tetragonal Sr$_2$PoS in P4/mmm, No. 123 by SG4 => ⟨ε$_∞$⟩ 6.043, long-wavelength index of refraction (isotropic average) 2.458, double refraction (n$_e$ − n$_o$) -0.050
trigonal Zn$_4$Ti$_7$HfN$_4$ in P$\bar{3}$m1, No. 164, middle pair by r2SCAN+SOC => electronic density of states near the Fermi level (within about 0.4 eV) 0.471 states/eV per atom
La3Cu2BiO8 in P4mm, Au substituting for Cu (site 1 of 2), 1 in 4 by r2SCAN+rVV10 => electronic density of states near the Fermi level (within about 0.4 eV) 0.106 states/eV per atom, net spin magnetisation per cell 0.394 Bohr magnetons, largest atomic spin magnetic moment 0.138 Bohr magnetons
monoclinic In$_7$NP$_6$ in Cm, No. 8, $\mathrm{Sn_{P}}$ (site 3 of 3), 1 in 12 by DFT-HSE06 => calculated ε(lowest unoccupied) − ε(highest occupied) 0.000 eV
CuBC4N4 in P-43m, Cl substituting for C, 1 in 16 by DFT-r2SCAN => substitution energy 2.74 eV
tetragonal Al$_3$CuRu$_2$ in P4/nmm, No. 129, (100) surface, 4.2 Å film by DFT-HSE06 (remark: doubtful: it includes the strain energy of another functional's geometry) => γ$_{surf}$ 2.09 J m⁻²
tetragonal ZnCu$_3$Ni$_4$ in I4/mmm, No. 139, $\mathrm{In_{Zn}}$, 1 in 4 by optB86b-vdW (remark: doubtful: it includes the strain energy of another functional's geometry) => substitution energy 0.10 eV
tetragonal Cu$_2$PSe$_4$ in I$\bar{4}$2m, No. 121, (101) surface, 4.8 Å film by HISS => workfunction 6.16 eV
tetragonal Al$_3$CuCo$_2$ in P4/mmm, No. 123 by DFT-PBEsol => calculated E$_g$ 0.00 eV
tetragonal Pt$_{12}$WMg$_3$ in P4/mmm, No. 123 by DFT-PBEsol => electronic density of states near the Fermi level (within about 0.4 eV) 0.685 states/eV per atom
AgAlSSe in I212121, Mg substituting for Al, 1 in 8 by DFT-r2SCAN => substitution energy 0.71 eV
CaYPd5Si2 in P4/mmm, La substituting for Y, 1 in 4 by PET-MAD-S 1.6 (machine-learned potential) => substitution energy 0.10 eV
monoclinic Si$_3$CGe$_2$ in Cm, No. 8, neutral $\mathrm{Ge_{i}}$, 36-atom cell by DFT-r2SCAN (remark: doubtful: the average over energy may be far from the value at the Fermi level itself, and can even change the other way) => electronic density of states near the Fermi level (within about 0.4 eV) 0.069 states/eV per atom
HfZr2Rh2NiAl3 in Cm by DFT-r2SCAN => electronic density of states near the Fermi level (within about 0.4 eV) 0.518 states/eV per atom
NbNi2Al in P4/mmm, (110) surface, 13.7 Å film by HISS => workfunction 4.43 eV
cubic Fe$_{13}$Ge$_3$ in Pm$\bar{3}$m, No. 221, $\mathrm{As_{Ge}}$, 1 in 6 by DFT-r2SCAN => a 5.770 angstrom, average distance from the dopant site to its 8 nearest neighbors 2.510 angstrom, relative variation of the volume per atom 0.061 %
orthorhombic Pb$_2$SeTe in Pmn2$_1$, No. 31, (100) surface, 6.8 Å film by HISS => E$_{vac}$ − E$_{CBM}$ 3.96 eV
triclinic CoY$_6$I$_{10}$ in P$\bar{1}$, No. 2, neutral $\mathrm{Y_{I}}$ (site 3 of 5), 34-atom cell by DFT-r2SCAN => mean radial shift ⟨Δr⟩ of the defect's first neighbours (negative if inward) -0.071 angstrom, largest atomic shift in the host crystal 0.654 angstrom
rhombohedral PbZrCa$_2$O$_6$ in R3, No. 146 by DFT-HSE06 => K$_0$ 144 GPa
CsMgAgS2 in Cmme by DFT-HSE06 => formation energy -1.13 eV atom⁻¹
trigonal Cu$_3$Ti$_2$Ta$_2$ in P3m1, No. 156 by DFT-PBEsol => cell volume per atom 14.4 Å3/atom
tetragonal Ga$_2$ZrMg in P4/mmm, No. 123, $\mathrm{Si_{Ga}}$, 1 in 16 by DFT-r2SCAN => substitution energy 0.51 eV
orthorhombic CuPdHf$_4$ in Cmmm, No. 65, $\mathrm{Zn_{Cu}}$, 1 in 6 by r2SCAN+rVV10 => electronic density of states near the Fermi level (within about 0.4 eV) 0.582 states/eV per atom
monoclinic Al$_3$Y$_2$S$_6$ in C2, No. 5 by DFT-r2SCAN => electronic density of states near the Fermi level (within about 0.4 eV) 0.323 states/eV per atom
delafossite CuInO2 in R-3m, Ru substituting for In, 1 in 7 by PBEsol+SOC (remark: doubtful: the moment doesn't fit the electron count, so bands are partly filled on this k-mesh) => net spin magnetisation per cell 0.694 Bohr magnetons, largest atomic spin magnetic moment 0.558 Bohr magnetons, maximum on-site orbital magnetic moment (absolute value) 0.074 Bohr magnetons
orthorhombic Al$_6$Fe in Cmcm, No. 63 by r2SCAN+rVV10 => electronic density of states near the Fermi level (within about 0.4 eV) 0.306 states/eV per atom
Ba3SiCl2 in Immm, S substituting for Cl, 1 in 10 by PBEsol+D3 (remark: doubtful: it includes the strain energy of another functional's geometry) => substitution energy 0.15 eV
Au4Cu4In in I4/m, (100) surface, 8.0 Å film by DFT-r2SCAN => nearest-neighbor distance averaged over all atoms 2.574 angstrom, slab thickness between the outermost nuclei 6.944 angstrom, minimum interatomic distance 2.488 angstrom
Pb4SnS2Se3 in Cm, (010) surface, 8.5 Å film by DFT-HSE06 => ionisation energy 4.77 eV
monoclinic Sn$_3$Si$_2$ in Cm, No. 8, neutral $\mathrm{V_{Sn}}$ (site 1 of 6), 30-atom cell by DFT-HSE06 => electronic density of states near the Fermi level (within about 0.4 eV) 0.201 states/eV per atom
tetragonal ZnBa$_2$ in I4/mcm, No. 140, (101) surface, 13.7 Å film by DFT-HSE06 (remark: doubtful: it includes the strain energy of another functional's geometry) => γ$_{surf}$ 0.37 J m⁻²
hexagonal FeTaGe in P$\bar{6}$2m, No. 189 by SevenNet-0 (machine-learned potential) => K$_0$ 192 GPa